Within vdW-DF-C09, InIrPdCa2 (space group Pmmm) (SL with (m, n) = (1, 1)) is found to have a computed band gap of 0.00 eV.
Within optB88-vdW, Ag4SiGeS2Te4 (space group Cm) (SL with (m, n) = (1, 1)) (remark: doubtful: the gap is so narrow that the bands may be crossed or inverted) is found to have a computed band gap of 0.13 eV.
When CrB2 (P6/mmm) is measured, a = 2.973 Å (hexagonal) and the density is 5.2 g/cm³ (ceramic, bulk density). AlB2-type chromium diboride was studied in PBEsol, where its lattice parameter a equals 2.959 Å, its density equals 5.522 g/cm3, its average nearest-neighbour interatomic distance equals 1.888 Å and its mean separation ⟨d⟩ between chromium and its 12 closest neighbors equals 2.247 Å.
Pb2CdCa4 (space group R-3m) was studied in WC, where its heat of formation equals -0.55 eV per atom.
Co2NiFeZr8 (space group P42_12) (SL with (m, n) = (2, 2)) was studied in MACE-MPA-0 (machine-learned potential), where its volume equals 18.6 A^3/atom.
Within rMS-RPBEl, AlRe4W (space group F-43m) is found to have a D(E) averaged from about 0.4 eV below to about 0.4 eV above E_F of 0.807 states/eV per atom.
Within r²SCAN+D3(BJ), a sheet of WSTe (two layers, parallel, S over W) (remark: doubtful: the gap is so narrow that the bands may be crossed or inverted) is found to have a computed band gap of 0.09 eV.
Within HSE06, Cd2Pd3Ni3 (space group P-3m1) (SL with (m, n) = (2, 2)) is found to have a computed band gap of 0.00 eV.
Cs3RbSn4Bi2Sb2 (space group Pm) (2 + 2 superlattice) was studied in r2SCAN, where its heat of formation equals -0.40 eV per atom.
PrLaS2Cl2 (space group P4mm) (SL with (m, n) = (1, 1)) was studied in PBEsol, where its volume equals 22.2 A^3/atom.
Within PBEsol, PdNbTa (space group P4/mbm) (SL with (m, n) = (1, 1)) (remark: doubtful) is found to have an absorption index k at 589 nm of 4.010.
When CdSiAs2 (I-42d) is measured, the band gap is 1.55 eV (chalcopyrite). Within LMBJ, chalcopyrite cadmium silicon arsenide is found to have a computed band gap of 1.45 eV.
PtTi2 (space group I4/mmm) was studied in LDA, where its D(E) averaged from about 0.4 eV below to about 0.4 eV above E_F equals 0.758 states/eV per atom.
AuAgTi2 (space group P2/m) (SL with (m, n) = (4, 4)) was studied in r2SCAN, where its heat of formation equals -0.22 eV per atom.
Within r²SCAN+rVV10, TiMoS2Se2 (space group P3m1) is found to have a lattice parameter a of 3.318 Å, a lattice parameter c of 12.58 Å, a density of 5.064 g/cm3, an average nearest-neighbour interatomic distance of 2.459 Å and a mean separation ⟨d⟩ between selenium and its 3 closest neighbors of 2.545 Å.
Within HSE12s, AlB2-type lutetium diboride is found to have a D(E) averaged from about 0.4 eV below to about 0.4 eV above E_F of 0.224 states/eV per atom, a Voigt–Reuss–Hill shear modulus of 188.7 GPa, a Young's modulus (Voigt–Reuss–Hill average) of 421.9 GPa, a stiffness matrix element C11 of 454.7 GPa, a stiffness matrix element C12 of 50.60 GPa and a stiffness matrix element C13 of 67.75 GPa.